Computed values

cubic SrTiO3, Si incorporated on the O sublattice (Si_O), 1 in 24 by PBEsol (remark: doubtful: the moment doesn't fit the electron count, so bands are partly filled on this k-mesh) -> total spin magnetic moment of the cell 1.889 μ_B, largest single-site spin moment (m_max) 0.510 μ_B
In5Ga3Se5S3 (space group P3m1), neutral antisite S on the Ga sublattice (S_Ga) (site 3 of 3), 48-atom cell by rVV10 -> total spin magnetic moment of the cell 0.945 μ_B, largest single-site spin moment (m_max) 0.191 μ_B
Na3GaF6 (space group R-3), Ge substituting for Ga, 1 in 4 by r2SCAN -> total spin magnetic moment of the cell 1 μ_B, largest single-site spin moment (m_max) 0.258 μ_B
U3Pd3Sb4 (space group I-43d), Si incorporated on the Sb sublattice (Si_Sb), 12.5% Si by PBEsol -> total spin magnetic moment of the cell 11 μ_B, largest single-site spin moment (m_max) 1.827 μ_B
GaAl6As6Sb (space group R3m), neutral Al vacancy (site 5 of 6), 42-atom cell by PBEsol (remark: doubtful: the moment doesn't fit the electron count, so bands are partly filled on this k-mesh) -> total spin magnetic moment of the cell 0.556 μ_B, largest single-site spin moment (m_max) 0.071 μ_B
hexagonal WO3 (space group P6/mmm), Pt substituting for W, 16.7% Pt by revTPSS -> total spin magnetic moment of the cell 2 μ_B, largest single-site spin moment (m_max) 0.543 μ_B
pyrite-type SiN2, Bi incorporated on the Si sublattice (Bi_Si), 1 in 16 by rVV10 -> total spin magnetic moment of the cell 0.998 μ_B, largest single-site spin moment (m_max) 0.179 μ_B
15R-SiC (space group R3m), Ag substituting for Si (site 2 of 5), 1 in 20 by HSE06 (remark: doubtful) -> total spin magnetic moment of the cell 0.500 μ_B, largest single-site spin moment (m_max) 0.128 μ_B
InGaSSe (space group R3m), Ge incorporated on the Ga sublattice (Ge_Ga) (next to 1 In and 3 Se), 1 in 8 by LDA (remark: doubtful) -> total spin magnetic moment of the cell 0.499 μ_B, largest single-site spin moment (m_max) 0.085 μ_B
MgV2O6 (space group C2/m), H substituting for O (2-fold site), 1 in 36 by HISS -> total spin magnetic moment of the cell 1 μ_B, largest single-site spin moment (m_max) 0.778 μ_B
RbInMo2O8 (space group P-3m1), neutral native Rb interstitial (Rb_i), 36-atom cell by PBEsol -> total spin magnetic moment of the cell 1 μ_B, largest single-site spin moment (m_max) 0.075 μ_B
Mo4S5Se3 (space group P3m1), Sb incorporated on the S sublattice (Sb_S) (site 1 of 5), 6.67% Sb by MS1 (remark: doubtful) -> total spin magnetic moment of the cell 0.430 μ_B, largest single-site spin moment (m_max) 0.071 μ_B